Computed values

crystal; symmetry; system; theory; remark; cleaving energy [J/m^2]
CdCl2 (cadmium chloride); R-3m; nanosheet, 2-layer; LDA; -; 0.22
ZrPI; P3m1; sheet, 4 layers; LDA; -; 0.48
MgP2TiS6; C2; nanosheet, 1-layer; PBE+D3(BJ); not the ground state; 0.34
In2SeS; P3m1; sheet, 3 layers; PBE+D3(BJ); -; 0.31
WSeTe; Pm; nanosheet, 2-layer; PET-OMat-S+D3(BJ) (machine-learned potential); -; 0.57
CrOBr (chromium oxybromide); Pmmn; nanosheet, 2-layer; LDA; -; 0.16
SnO (tin monoxide); Pmn2_1; nanosheet, 2-layer; PET-OMAD-S+D3(BJ) (machine-learned potential); -; 0.63
10H-lead iodide; -; nanosheet, 3-layer; r²SCAN+D3(BJ); -; 0.17
CuInP2Se6 (CIPSe); P-31c; nanosheet, 1-layer; PBE+D3(BJ); -; 0.37
TiSnS2Se2; C2/m; nanosheet, 2-layer; LDA; -; 0.21
BiSbSTe2; R3m; nanosheet, 3-layer; PBE+D3(BJ); -; 0.57
SnPt2S2Se4; C2; nanosheet, 1-layer; r²SCAN+D3(BJ); -; 0.31
MoSSe; Imm2; nanosheet, 1-layer; PET-OMat-S+D3(BJ) (machine-learned potential); -; 0.54
Sb6SSe2Te6; Cm; nanosheet, 2-layer; PBE+D3(BJ); -; 0.49
GaTeCl; Pnnm; nanosheet, 1-layer; PBE+D3(BJ); -; 0.26
WMoSe4; C2/m; sheet, 1 layer; PET-OMAD-S+D3(BJ) (machine-learned potential); -; 0.89
3R-gallium selenide; -; nanosheet, 1-layer; PBE+D3(BJ); -; 0.30
Sn3S2Se4; C2/m; nanosheet, 1-layer; PBE+D3(BJ); -; 0.34
LuTlAsCl; R3m; nanosheet, 1-layer; SevenNet-0+D3(BJ) (machine-learned potential); -; 0.29
NbS2Cl2; C2/m; sheet, 2 layers; optB88-vdW; -; 0.39
TiS2 (titanium disulfide); P-3m1; nanosheet, 5-layer; PBE+D3(BJ); -; 0.57
C (carbon); R-3m; nanosheet, 5-layer; LDA; -; 0.17
Pt2S2SeTe; P3m1; nanosheet, 1-layer; PBE+D3(BJ); -; 0.77
1T-tantalum disulfide; P-3m1; nanosheet, 2-layer; rVV10; -; 0.49